HfSSe (P3m1), sheared by +3% between the [0001] and [1-100] axes / rev-vdW-DF2 / minimum optical phonon frequency ω_min at the Γ point (imaginary modes negative) 106.7 1/cm
BaSrNBr (R3m) / PBEsol / minimum optical phonon frequency ω_min at the Γ point (imaginary modes negative) 68.35 1/cm / average high-frequency dielectric constant 5.544 / static refractive index n(0) averaged over directions 2.354
La2MoFeSn2 (P-4m2) / SevenNet-0 (machine-learned potential) / minimum optical phonon frequency ω_min at the Γ point (imaginary modes negative) -43.09 1/cm
InGaPSb (R3m), on the lattice of InGaAsSb / MACE-MPA-0 (machine-learned potential) / minimum optical phonon frequency ω_min at the Γ point (imaginary modes negative) 51.60 1/cm
VSSe, 2D sheet / BLYP / minimum optical phonon frequency ω_min at the Γ point (imaginary modes negative) 135.0 1/cm
Ni2PCl (P-4m2), +3% biaxial strain in the (001) plane / WC / minimum optical phonon frequency ω_min at the Γ point (imaginary modes negative) 105.8 1/cm
Zn2PCl (P-4m2) / BLYP / minimum optical phonon frequency ω_min at the Γ point (imaginary modes negative) -120.5 1/cm
wurtzite CdO (P63mc) / PET-OMat-S (machine-learned potential) / minimum optical phonon frequency ω_min at the Γ point (imaginary modes negative) 65.24 1/cm